Calculated properties

At the r2SCAN meta-GGA level, v_Sc⁰ (next to 3 P and 3 S) in triclinic Sc6P2S3O in No. 2 (36 atoms/cell) shows a mean outward shift of the defect site's first shell of neighbours of -0.011 Å and a largest shift of a host atom of 0.129 Å.